First-principles data

## 2D heterostructure WTeSe/BiTeCl
HSE06 with a spin-orbit shift results
remark: unreliable, as it has next to no gap
calculated bandgap of BiTeCl: 1.337 eV
calculated bandgap of WTeSe: 1.493 eV

## 2D heterostructure BiClTe/In2Se3-oct
HSE06 with a spin-orbit shift results
calculated bandgap of In2Se3-oct: 1.504 eV
calculated bandgap of BiClTe: 1.337 eV

## 2D heterostructure GaSe/Bi2Te3
HSE06 with a spin-orbit shift results
calculated bandgap of Bi2Te3: 0.439 eV
calculated bandgap of GaSe: 2.983 eV

## 2D heterostructure GaTe/BiTeI
HSE06 with a spin-orbit shift results
calculated bandgap of BiTeI: 0.974 eV
calculated bandgap of GaTe: 2.105 eV

## 2D heterostructure PbBi2Te4/WSi2N4
HSE06 with a spin-orbit shift results
calculated bandgap of WSi2N4: 2.730 eV
calculated bandgap of PbBi2Te4: 0.449 eV

## 2D heterostructure Bi2Se3/InSe
HSE06 with a spin-orbit shift results
calculated bandgap of InSe: 2.388 eV
calculated bandgap of Bi2Se3: 0.792 eV

## 2D heterostructure PtSSe/BiTeCl
HSE06 with a spin-orbit shift results
calculated bandgap of BiTeCl: 1.337 eV
calculated bandgap of PtSSe: 2.111 eV

## 2D heterostructure MoSe2/Bi2Te3
HSE06 with a spin-orbit shift results
calculated bandgap of Bi2Te3: 0.439 eV
calculated bandgap of MoSe2: 1.795 eV

## 2D heterostructure PbI2/PtTeS
HSE06 with a spin-orbit shift results
calculated bandgap of PtTeS: 1.230 eV
calculated bandgap of PbI2: 2.450 eV

## 2D heterostructure MoSi2N4/BiClTe
HSE06 with a spin-orbit shift results
calculated bandgap of BiClTe: 1.337 eV
calculated bandgap of MoSi2N4: 2.396 eV

## 2D heterostructure Bi2Te2Se/antimonene
HSE06 with a spin-orbit shift results
remark: unreliable, as it has next to no gap
calculated bandgap of antimonene: 1.466 eV
calculated bandgap of Bi2Te2Se: 0.506 eV

## 2D heterostructure GeBi2Te4/SnSe2
HSE06 with a spin-orbit shift results
calculated bandgap of SnSe2: 1.452 eV
calculated bandgap of GeBi2Te4: 0.532 eV

## 2D heterostructure BiTeI/Cu2WS4
HSE06 with a spin-orbit shift results
calculated bandgap of Cu2WS4: 2.485 eV
calculated bandgap of BiTeI: 0.974 eV

## GeBi2Te4 on PtSe2
HSE06 with a spin-orbit shift results
calculated bandgap of PtSe2: 1.741 eV
calculated bandgap of GeBi2Te4: 0.532 eV

## PbFI on Bi2Te2Se
HSE06 with a spin-orbit shift results
calculated bandgap of Bi2Te2Se: 0.506 eV
calculated bandgap of PbFI: 2.692 eV

## 2D heterostructure HfS2/Bi2Te2Se
HSE06 with a spin-orbit shift results
calculated bandgap of Bi2Te2Se: 0.506 eV
calculated bandgap of HfS2: 2.007 eV

## 2D heterostructure PbI2/PtSSe
HSE06 with a spin-orbit shift results
calculated bandgap of PtSSe: 2.111 eV
calculated bandgap of PbI2: 2.450 eV

## 2D heterostructure Bi2Te2S/ZrS3
HSE06 with a spin-orbit shift results
calculated bandgap of ZrS3: 2.013 eV
calculated bandgap of Bi2Te2S: 0.576 eV

## 2D heterostructure PbI2/Sb2Te2Se
HSE06 with a spin-orbit shift results
calculated bandgap of Sb2Te2Se: 0.762 eV
calculated bandgap of PbI2: 2.450 eV

## GaSe on BiTeBr
HSE06 with a spin-orbit shift results
calculated bandgap of BiTeBr: 1.226 eV
calculated bandgap of GaSe: 2.983 eV